Simulation summary

We ran HSE06 on a triclinic copper tungstate(110) slab (slab thickness = 10.3 Å) (remark: not the ground state; doubtful: two programs disagree under PBEsol) and found that its calculated band gap is 2.90 eV. As measured, bulk CuWO4 (P-1) has a band gap of 2.25 eV.

When the (101) surface of Ta5Fe (space group P4/mmm) (12.1 Å film) is calculated with PBEsol, the calculated band gap is 0.00 eV.

When GeGaBiS (space group #156) is calculated with HSE06+D3, the calculated band gap is 0.35 eV.

When a rock-salt indium monoselenide(001) slab (space group #225) (slab thickness = 14.5 Å) is calculated with TASK, the calculated band gap is 0.00 eV. When bulk InSe (phase not stated) is measured, the band gap is 1.2 eV.